Computed values

[r2SCAN+rVV10] clean α-Al₂O₃(0001), surface O atom (bonded to 5 Al; 2.2 Å below the adsorbate-free surface's top heavy atom) beside reacted ZnMe2 (split into CH3Zn (on O) and CH3 (on Al)), coverage 0.73 × 10¹⁴ cm⁻² (remark: other products may be lower): length of the shortest oxygen–aluminum bond = 1.87 angstrom, O-Al bond length (max) = 2.17 angstrom